Simulation summary

Compound; System; Functional; Remark; Energy of segregation from the most favourable site in bulk NiSi (negative if exothermic) [eV]
asymmetric (2 -3 5)/(-1 0 -1) boundary between MnP-type NiSi grains misoriented by 104° with carbon in interstitial boundary sites; site ranked 76 of 147 from the most stable by a learned potential, 0.79 solute atoms per nm²; RPBE; "not checked against measurements; may depend on the cell's size"; -0.15